At the r2SCAN+rVV10 level, the reaction Si-O + H2S → Si-SH + H-O of one molecule with one Si-O bond in OSG (SiCOH) with two methyl groups per three Si atoms (modeled as Si27C18O45H54) (at one 1.62 Å bond picked as typical, with the attacked Si bonded to 4 O, and the leaving O to 2 Si at an angle of 139° to the bond, with the molecule beside it, before it reacts) (remark: the glass is a bond-switching model) shows a distance from the attacked Si to the leaving O of 1.62 Å, a distance from the attacked Si to the molecule's S of 5.91 Å, a distance from the molecule's S to the transferred H of 1.34 Å and a distance from the leaving O to the transferred H of 5.60 Å.